We ran r2SCAN+rVV10 on one NO molecule in amorphous-phase SiO<sub>2</sub> (transition state with closest guest–host pair N···O at 2.57 Å, in one cell's bottleneck, bounded by a ring of 9 Si plus 9 O and centred 2.7 Å from the nearest atom of the glass without the guest) (remark: a learned potential made the glass; the search can miss sites where the gas takes an electron or reacts) and found that its highest harmonic frequency from the guest-only partial Hessian is 1960 1/cm, its ω<sub>harm</sub> of the guest (2nd highest mode, fixed host) is 230 1/cm, its ω<sub>harm</sub> of the guest (3rd highest mode, fixed host) is 160 1/cm, its 4th highest harmonic normal-mode frequency of the gas species with the glass network fixed is 80 1/cm and its 5th highest harmonic normal-mode frequency of the gas species with the glass network fixed is 50 1/cm.

When one CH4 molecule in organosilicate glass (SiCOH) with CH2 as a quarter of its bridges (modelled as Si32C16O48H32) (at one cell's bottleneck, in a ring of 8 Si, 3 C and 5 O atoms, centred 1.76 Å from the nearest atom of the undisturbed glass, closest contact H to H 1.90 Å, at the transition state) is calculated with r2SCAN+rVV10 (remark: the glass is a bond-switching model), the 7th highest harmonic normal-mode frequency of the gas species with the glass network fixed is 1330 1/cm, the 8th highest harmonic normal-mode frequency of the gas species with the glass network fixed is 1330 1/cm, the 9th highest harmonic normal-mode frequency of the gas species with the glass network fixed is 1310 1/cm, the 10th highest harmonic normal-mode frequency of the gas species with the glass network fixed is 410 1/cm, the 11th highest harmonic normal-mode frequency of the gas species with the glass network fixed is 360 1/cm and the 12th highest harmonic normal-mode frequency of the gas species with the glass network fixed is 290 1/cm.